{"formula": "CaAuGa", "sg": "Pnma", "case": "r2SCAN structure, axes b < a < c", "xc": "HSE06", "resistivity–mean free path product for transport along a, constant-λ approximation [×10⁻¹⁶ Ω m²]": 29.6, "ρ₀λ product along b (constant mean free path approximation) [×10⁻¹⁶ Ω m²]": 16.4, "(ρ₀λ)_c, constant mean free path [×10⁻¹⁶ Ω m²]": 15.3, "ρ×λ figure of merit (constant mean free path, from the isotropic average of the conductivity tensor) [×10⁻¹⁶ Ω m²]": 18.7}
{"formula": "clean monoclinic ZrO₂(-111) surface", "case": "top Zr atom (originally bonded to 6 O) carrying 1 hfac (the surface has 1 H on its O atoms), 1.33 nm² cell", "xc": "r²SCAN+rVV10", "Zr Bader charge [e]": 2.73, "overall QTAIM (Bader) charge of the ligands [e]": -0.83, "outward relaxation of the Zr atom [Å]": 0.05, "shortest Zr–surface bond length [Å]": 2.07, "number of remaining Zr–surface bonds": 6}
{"formula": "surface reaction CH₂NH_ads → CH₂_ads + NH_ads over Rh(111)", "xc": "rev-vdW-DF2", "remark": "this method missed its lab check", "barrier height from the adsorbed reactant to the transition state [eV]": 1.34, "transition-state energy referenced to the vapor-phase reactant [eV]": -0.37}
{"formula": "bond cleavage in BH₃* to yield BH₂* and H* on Ru(0001) with an acetylacetonate adlayer of 2.5 ligands nm⁻²", "case": "1.59 nm² cell, acac: acetylacetonate", "xc": "harmonic transition-state theory on rev-vdW-DF2", "remark": "this method missed its lab check on clean surfaces' barriers; any barrier to entering the layer is left out", "decadic logarithm of the reactive sticking coefficient at 300 °C in the absence of blocking by the layer": 0.0}
{"formula": "amorphous In-Ga-Zn oxide (In:Ga:Zn = 1:1:4)", "case": "O vacancy (charge +1; the missing O was bonded to 1 In and 2 Zn; nearest metals Zn at 1.6 Å, Zn at 1.7 Å, Zn at 2.7 Å, In at 3.0 Å and In at 3.1 Å)", "xc": "HSE06 on r²SCAN geometries", "remark": "not checked against measurements; a learned potential made the glass; it may ionize in a larger cell; this form is never the stable one in HSE06", "overall ESR hyperfine broadening from In, Ga and H nuclei (standard deviation σ) [mT]": 7.7, "standard deviation σ of the entire In, Ga and H hyperfine pattern in ESR after removing the nucleus with the largest contribution [mT]": 5.7, "unpaired-spin participation ratio relative to the cell size (about 160 atoms)": 0.046}
{"formula": "amorphous indium gallium zinc oxide with an atomic ratio of In:Ga:Zn = 1:1:2", "case": "In atom (bonded to 6 O; 3.98 Å from the defect) at an O vacancy holding two H (charge +2; as one H on metal and a hydroxyl; the missing O was bonded to 1 In and 3 Zn; nearest metals Zn at 2.0 Å, Zn at 2.0 Å, In at 2.1 Å, Zn at 2.4 Å and Zn at 3.6 Å)", "xc": "LAK on r²SCAN geometries", "remark": "such values missed their lab check, which had only other elements; a learned potential made the glass", "¹¹⁵In quadrupolar coupling constant C_Q [MHz]": -110}
{"formula": "clean NiSi(010) slab (Miller indices referred to the Pnma cell with b shortest)", "case": "C atom (bonded to 3 H and C; one of 2 alike) of intact adsorbed iPrOH, coverage 0.89 per nm²", "xc": "r²SCAN+rVV10", "remark": "the thin slab distorts; the surface is metastable, as it has a lower form", "d_C-H [Å]": 1.09, "interatomic distance between bonded C atoms [Å]": 1.51, "vertical position with respect to the top non-H surface atom prior to adsorption [Å]": 3.4}
{"formula": "a-InGaZnO₄ model prepared by cooling at 270 K/ps", "case": "O atom (bonded to 1 In, 1 Ga and 1 Zn; to 1 In, 2 Ga and 1 Zn without the defect; 3.89 Å from the defect) at interstitial H (charge -1; as a hydroxyl; nearest metals Zn at 2.6 Å, In at 2.6 Å, In at 2.7 Å, Ga at 3.0 Å and In at 3.4 Å)", "xc": "LAK on r²SCAN geometries", "remark": "such values missed their lab check; a learned potential made the glass; metals trap two of the electrons, and in HSE06 such forms are almost never as stable as charge +1; the sign means little, as η is near 1", "nuclear quadrupole coupling constant C_Q of ¹⁷O [MHz]": -3.82}
{"formula": "amorphous Nb2O5", "case": "one H2 molecule, at one cell's bottleneck, in a ring of 5 Nb and 5 O atoms, centred 1.75 Å from the nearest atom of the undisturbed glass, closest contact H to O 2.12 Å, at the transition state", "xc": "r²SCAN+rVV10", "remark": "a learned potential made the glass", "net charge of the molecule from Bader analysis [e]": 0.00, "intramolecular bond length [Å]": 0.734, "Δr_max of the host atoms [Å]": 0.43, "distortion energy of the glass matrix [eV]": 0.39}
{"formula": "amorphous indium gallium zinc oxide with an atomic ratio of In:Ga:Zn = 2:1:1", "case": "In atom (with a share of the trapped electrons; neighbours O at 2.14, 2.18, 2.18 and 2.35 Å; nearest metal In at 2.80 Å; 4.04 Å from the defect) at interstitial H (charge -1; as a hydroxyl; nearest metals In at 2.6 Å, In at 2.7 Å, Zn at 2.8 Å, Ga at 2.8 Å and Zn at 3.2 Å)", "xc": "HSE06 on r²SCAN geometries", "remark": "such values missed their lab check, which had only other elements; a learned potential made the glass; it may ionize in a larger cell; metals trap two of the electrons, and in HSE06 such forms are almost never as stable as charge +1", "¹¹⁵In quadrupolar coupling constant C_Q [MHz]": -233, "η (EFG)": 0.70}
{"formula": "shorted metal-ferroelectric-metal structure of Pca2_1 HfO₂(001) with N-terminated TaN(111) as top and bottom electrodes", "case": "8 cation planes thick, rock-salt TaN strained to fit the film, abrupt single-domain model, polarization counted from cubic fluorite, planes counted from the interface that the polarization points away from", "xc": "r²SCAN+rVV10", "remark": "not checked against measurements; an electrode reconstructed", "cation ⟨q_Bader⟩ in cation layer 1 [e]": 2.62, "cation ⟨q_Bader⟩ in cation layer 2 [e]": 2.65, "cation ⟨q_Bader⟩ in cation layer 3 [e]": 2.65, "cation ⟨q_Bader⟩ in cation layer 4 [e]": 2.65, "cation ⟨q_Bader⟩ in cation layer 5 [e]": 2.65, "cation ⟨q_Bader⟩ in cation layer 6 [e]": 2.66}
{"formula": "single Ar atom on free-standing nanoporous graphene (one hexagon of six C atoms removed, 6 pore-edge atoms substituted by O)", "xc": "transition-state theory on HSE06-D3(BJ) on r²SCAN+rVV10 geometries", "remark": "not checked against measurements; rough, by a factor of ten or more; no tunnelling", "per-pore rate of crossing the membrane barrier as log₁₀(r/s⁻¹), from the free gas at 25 °C and 1 bar": -0.3, "per-pore rate of crossing the membrane barrier as log₁₀(r/s⁻¹), from the free gas at 400 °C and 1 bar": 3.4}